First-principles data

Co2Ni2CuPd (P3m1) (-1% uniaxial strain along [0001]) was studied in DFT-PBE, where its average DOS within approximately ±0.4 eV of the Fermi level equals 1.171 states/eV per atom, its spin polarization ratio near the Fermi energy equals -67.71 %, its largest local magnetic moment (spin contribution) equals 1.835 Bohr magnetons, its strain energy equals 1.098 meV/atom and its applied uniaxial stress (σ > 0 for tension) equals -2.721 GPa.
Within DFT (LDA), smithsonite (zinc carbonate) (R-3c) (+1.6% biaxial strain in the (0001) plane) is found to have an average ε∞ of 3.488, an orientationally averaged refractive index in the long-wavelength limit of 1.868 and an extraordinary minus ordinary refractive index of -0.265. When unstrained ZnCO3 (R-3c) is measured, the refractive index is 1.7. When unstrained ZnCO3 (smithsonite, R-3c) is measured, the size of the birefringence is 0.228 (at 589 nm).
Within PET-OMat-S (machine-learned potential), a nanosheet of Hf₂ZrS₄Se₂ (+3.2% uniaxial strain along a shortest lattice vector) is found to have a strain energy of 8.128 meV/atom and a uniaxial stress (tension positive) of 2.026 N/m.
Within DFT-PBEsol, Cd₂SiMoO₇ (Cm) is found to have a θD^el of 351.3 K.
LaBiTi₂O₆ (P4/mmm) was studied in DFT-PBE, where its crystallographic density Dx equals 7.137 g/cm3, its average nearest-neighbor distance equals 2.140 Å, its lattice constant a equals 3.952 Å, its lattice constant c equals 8.039 Å and its average nearest-neighbor distance at the 6-coordinate Ti site equals 1.990 Å.
MnPtAgGa (F-43m) was studied in DFT-PBEsol, where its volume equals 14.9 Å3/atom.
Within DFT-PBE, Ir₃Co₅Si₈ (Cm) is found to have a crystallographic density Dx of 8.950 g/cm3, an average nearest-neighbor distance of 2.323 Å, a lattice constant a of 12.38 Å, a lattice constant b of 6.061 Å, a lattice constant c of 5.419 Å and a β angle of the conventional unit cell of 90.73 deg.
bismuth monotelluride (P-3m1) (+2.4% biaxial strain in the (0001) plane, other dimensions held) was studied in PBE+D3(BJ), where its strain energy equals 11.17 meV/atom and its ⟨σ∥⟩ (tension positive) equals 2.107 GPa.
Within PET-OMat-S (machine-learned potential), HfTiSi4 (Amm2) (+3% biaxial strain in the (001) plane, other dimensions held) is found to have a strain energy of 27.79 meV/atom and a ⟨σ∥⟩ (tension positive) of 8.982 GPa.
Pt₃S₂Se₄ (P3m1) was studied in PBE+D3(BJ), where its volume equals 18.9 Å3/atom.
ScVSi₂ (Pmc2₁) (+1.5% uniaxial strain along [001]) was studied in PET-MAD-S 1.6 (machine-learned potential), where its volume equals 15.4 Å3/atom.
Within DFT-PBEsol, In₃GaP₂As₂ (P-4m2) is found to have a bulk modulus of 63 GPa.
Pb3STe2 (I4/mmm) (-1.6% biaxial strain in the (001) plane) was studied in HSE03, where its calculated min. direct gap equals 0.443 eV.
Within DFT-PBEsol, Hf₄TiN₅ (C2/m) is found to have a volume of 11.0 Å3/atom.
MnTiO₂Br₂ (Pmm2) (+2% biaxial strain in the (001) plane) was studied in rev-vdW-DF2, where its distance from O to its farthest first-shell neighbor equals 2.121 Å and its lattice strain Δd/d0 of the (001) planes equals -1.731 %.
PbCd₂Se₃ (P-3m1) was studied in DFT-PBE, where its formation energy from the elements equals -0.51 eV atom⁻¹.